formula  symmetry  case  theory  remark  net magnetic moment [μB/atom]
Fe2IrRh6  C2/m  -  BEEF-vdW  -  0.6
FeN4  P-1  (110) surface, 3.6 Å film  r2SCAN meta-GGA  -  0.4
LaVO3  -  (100) film, about 8 Å thick  DFT (PBEsol)  not the ground state  0.4
CoPtCu5  Cm  -  HSE06 hybrid DFT  -  0.3
Pt$_2$PdNi$_4$  R3m, No. 160  -  r²SCAN+rVV10  -  0.6
Co2Ag  P-3m1  (10-11) surface, 6.7 Å film  DFT (PBEsol)  -  1.1
MnFe2Ni3  Amm2  -  r2SCAN meta-GGA  -  1.8
CoPd3  P4/mmm  (110) surface, 7.6 Å film  r2SCAN meta-GGA  -  0.8
CoPd$_2$  C2/m, No. 12  (001) face, 11.9 Å thick layer  DFT (PBEsol)  -  0.9
Gd$_2$ZrO$_5$  Cmcm, No. 63  (001) face, 5.4 Å thick layer  r2SCAN meta-GGA  -  1.8
cotunnite-type MnF$_2$  Pnma, No. 62  (001) face, 10.3 Å thick layer  vdW-DF2  not the ground state  1.7
Mn$_3$N$_2$  -  slab cut parallel to the (101) plane, ~11 Å thick, outermost Mn replaced by Cd  r2SCAN meta-GGA  -  1.3
Mn$_2$Au$_4$Pd$_3$  C2/m, No. 12  -  AM05  not the ground state  1.0
Hf$_2$CrN$_3$  Immm, No. 71  -  PBEsol+SOC  -  0.4
BaFeP  P4/nmm  (100) surface, 5.7 Å film  r2SCAN meta-GGA  -  0.9
Cs$_2$TlVF$_6$  -  slab cut parallel to the (110) plane, slab thickness of about 13 Å  DFT (PBEsol)  -  0.2
TaCo$_6$Al  P4/mmm, No. 123  -  DFT (PBEsol)  -  0.6
WCo$_3$  I4/mmm, No. 139  (100) face, 3.6 Å thick layer  DFT (PBEsol)  -  0.4
U2Fe2Sn  P4/mbm  (100) surface, 3.6 Å film  DFT-LDA  -  0.6
NaDySe2  R-3m  -  DFT (PBEsol)  -  1.2
alpha-MnS  Fm-3m  -  r2SCAN meta-GGA  -  2.5
IrRhCoCu  P3m1, No. 156  (11$\bar{2}$0) face, 6.6 Å thick layer  optB88-vdW  -  0.7
FeCo$_3$Pd$_3$  Imm2, No. 44  (100) face, 6.6 Å thick layer  DFT (PBEsol)  -  1.4
RbGdO$_2$  R$\bar{3}$m, No. 166  (11$\bar{2}$0) face, 7.0 Å thick layer  DFT-LDA  -  1.8
PtNi$_8$  I4/mmm, No. 139  -  HSEsol  -  0.8
Co$_3$Ag$_2$Al  C2/m, No. 12  -  PBEsol+SOC  -  0.8
MnFe$_2$Co  P$\bar{6}$m2, No. 187  (11$\bar{2}$0) face, 6.1 Å thick layer  DFT (PBEsol)  doubtful  1.3
TbRh2Ge2  I4/mmm  (100) surface, 8.2 Å film  DFT (PBEsol)  -  1.2
KNaSmNbO$_5$  P4/nmm, No. 129  (100) face, 5.6 Å thick layer  HSE06 hybrid DFT  -  0.6
VMn$_5$Ga$_4$  P4/mmm, No. 123  (101) face, 11.1 Å thick layer  WC  doubtful  1.0
TiCl3  C2/c  sheet, 1 layer  r2SCAN meta-GGA  -  0.2
Ir$_2$CoAl  -  slab cut parallel to the (11$\bar{2}$0) plane, ~8 Å thick, outermost Al replaced by Ag  HSE06 hybrid DFT  -  0.5